DFT results

AgGaP2Se6 [P-31c], F_Se center, optimal growth conditions for forming the defect; r2SCAN+rVV10 with HSE06 band edges; formation energy with the Fermi level at midgap 1.03 eV
rock-salt CaS [Fm-3m], N_S center, optimal growth conditions for forming the defect; r2SCAN with HSE06 band edges (remark: further charges may be stable); formation energy with the Fermi level at midgap 1.34 eV
CdZn4Se5 [R3m], Se_i center, optimal growth conditions for forming the defect; r2SCAN with HSE06 band edges; formation energy with the Fermi level at midgap 2.12 eV
La2(SeO3)3 [Pnma], O_i center, optimal growth conditions for forming the defect; r2SCAN with HSE06 band edges (remark: further charges may be stable); formation energy with the Fermi level at midgap 0.99 eV
Be2Sn2As3P [C2], Al_Sn center, optimal growth conditions for forming the defect; r2SCAN with HSE06 band edges; formation energy with the Fermi level at midgap 0.16 eV
Sm3Au3Bi4 [I-43d], C_Bi center, optimal growth conditions for forming the defect; r2SCAN+rVV10 with HSE06 band edges; formation energy with the Fermi level at midgap 4.28 eV
SiP2O7 [P63/m], interstitial H, in the growth that favours it most; r2SCAN with HSE06 band edges; formation energy with the Fermi level at midgap 2.16 eV
PKU-5 (Al4B6O15), B on Al's site, site 3a at 0 0 0, in the growth that favours it most; r2SCAN with HSE06 band edges; formation energy with the Fermi level at midgap 2.31 eV
Sr2CaO3 [P-3m1], Cl_O center, 2d position, fractional coordinates 1/3, 2/3, 0.85, growth conditions that best promote this defect; r2SCAN with HSE06 band edges; formation energy with the Fermi level at midgap 0.00 eV
Cd2ZnSe2S [Cmc21], S vacancy, in the growth that favours it most; r2SCAN+rVV10 with HSE06 band edges (remark: further charges may be stable); formation energy with the Fermi level at midgap 1.28 eV
CdZn7Se8 [F-43m], Se_Cd center, optimal growth conditions for forming the defect; r2SCAN with HSE06 band edges (remark: further charges may be stable); formation energy with the Fermi level at midgap 1.60 eV
CaGaO(BO3) [Ccc2], Li on Ca's site, in the growth that favours it most; r2SCAN with HSE06 band edges; formation energy with the Fermi level at midgap 1.47 eV
Y3ScO6 [Ia-3], O vacancy, in the growth that favours it most; r2SCAN with HSE06 band edges; formation energy with the Fermi level at midgap -1.38 eV
NaNdTiO4 [P4/nmm], Nd_Na center, optimal growth conditions for forming the defect; r2SCAN with HSE06 band edges (remark: further charges may be stable; The perfect crystal gains by a distortion that a defect or a carrier set off in another calculation, so it is probably unstable at 0 K, and these numbers are for the undistorted form); formation energy with the Fermi level at midgap -3.06 eV
CuPdSbS3 [P2_12_12_1], Sb_i center, optimal growth conditions for forming the defect; r2SCAN with HSE06 band edges (remark: further charges may be stable); formation energy with the Fermi level at midgap 2.58 eV
La2MgZnTe5 [Cmc2_1], V_Mg center, optimal growth conditions for forming the defect; r2SCAN+rVV10 with HSE06 band edges (remark: further charges may be stable); formation energy with the Fermi level at midgap 0.81 eV
HoPdBi [F-43m], Te_Bi center, optimal growth conditions for forming the defect; r2SCAN with HSE06 band edges; formation energy with the Fermi level at midgap 0.66 eV
zinc-blende InAs, Y_In center, optimal growth conditions for forming the defect; r2SCAN+rVV10 with HSE06 band edges; formation energy with the Fermi level at midgap 1.66 eV
Sr2In2O5 [C2/m], Pr_Sr center, optimal growth conditions for forming the defect; r2SCAN with HSE06 band edges; formation energy with the Fermi level at midgap -0.81 eV
YScO3 [P63cm], interstitial H, in the growth that favours it most; r2SCAN with HSE06 band edges (remark: further charges may be stable); formation energy with the Fermi level at midgap 0.73 eV
MgGa4O7 [C2/c], H_i center, optimal growth conditions for forming the defect; r2SCAN with HSE06 band edges; formation energy with the Fermi level at midgap 0.03 eV
SrLa2O4 [Fd-3m], Sr_i center, optimal growth conditions for forming the defect; r2SCAN with HSE06 band edges (remark: further charges may be stable); formation energy with the Fermi level at midgap -1.34 eV
GeS2 [I-42d], V_Ge center, optimal growth conditions for forming the defect; r2SCAN with HSE06 band edges (remark: further charges may be stable); formation energy with the Fermi level at midgap 1.90 eV
WOBr4 [I4], N_O center, at the chemical potentials of the host's decomposition phases; r2SCAN+rVV10 with HSE06 band edges (remark: further charges may be stable); formation energy with the Fermi level at midgap 1.44 eV
Mg2Ge3O8 [C2/m], interstitial H, in the growth that favours it most; r2SCAN with HSE06 band edges (remark: further charges may be stable); formation energy with the Fermi level at midgap 0.15 eV
BiRhSe [P213], Cl on Se's site, in the growth that favours it most; r2SCAN with HSE06 band edges (remark: further charges may be stable); formation energy with the Fermi level at midgap 0.50 eV
Sr2ZnWO6 [P2_1/c], V_Zn center, optimal growth conditions for forming the defect; r2SCAN with HSE06 band edges (remark: further charges may be stable; The perfect crystal gains by a distortion that a defect or a carrier set off in another calculation, so it is probably unstable at 0 K, and these numbers are for the undistorted form); formation energy with the Fermi level at midgap 1.35 eV
BaTe4O9 [C2/c], F_O center, 8f site at (0.01, 0.5, 0.06), most favorable growth conditions for the defect; r2SCAN with HSE06 band edges (remark: further charges may be stable); formation energy with the Fermi level at midgap 0.97 eV
MgP2O6 [C2/c], Cl_O center, 8f site at (0.03, 0.38, 0.4), most favorable growth conditions for the defect; r2SCAN with HSE06 band edges; formation energy with the Fermi level at midgap 1.94 eV
LaRhO3 [Pnma], Mg on La's site, in the growth that favours it most; r2SCAN with HSE06 band edges; formation energy with the Fermi level at midgap 0.95 eV
Cd4TeSeS2 [I-42m], V_Cd center, optimal growth conditions for forming the defect; r2SCAN+rVV10 with HSE06 band edges; formation energy with the Fermi level at midgap 2.01 eV
M-YTaO4 [C2/c], V_Y center, optimal growth conditions for forming the defect; r2SCAN with HSE06 band edges; formation energy with the Fermi level at midgap 2.00 eV